Computed values

| Compound | Symmetry | Method | Result |
|---|---|---|---|
| Mg8ZnMo15O32 | Cm | r2SCAN+U | bulk modulus 156 GPa |
| KZr2O2N | P6_3mc | GGA-PBEsol | shear modulus 88 GPa; Young's modulus 220 GPa |